{"formula": "CoCuAl₂", "sg": "Cmmm", "xc": "LDA", "lattice constant a [Å]": 4.916, "lattice constant b [Å]": 8.389, "lattice constant c [Å]": 7.943, "density [g/cm³]": 5.367, "mean distance to the nearest neighbour [Å]": 2.415}